{"formula": "amorphous SiO₂ film surface with an areal OH density of 4.1/nm²", "case": "dicarbonyl(cyclopentadienyl)cobalt adsorbed, slab cell with a surface area of 1.45 nm²", "xc": "transition-state theory on r2SCAN+rVV10", "remark": "not checked against measurements; one patch of a glass that a learned potential made; the slab has a lower form", "Arrhenius activation energy of molecular desorption (250 °C) [eV]": 0.86, "log10 of the prefactor of molecular desorption in s⁻¹ (250 °C)": 17.5, "log10 of the rate constant of molecular desorption in s⁻¹ (150 °C)": 7.2, "log10 of the rate constant of molecular desorption in s⁻¹ (250 °C)": 9.2, "log10 of the rate constant of molecular desorption in s⁻¹ (350 °C)": 10.5, "log10 of the rate constant of molecular desorption in s⁻¹ (450 °C)": 11.4}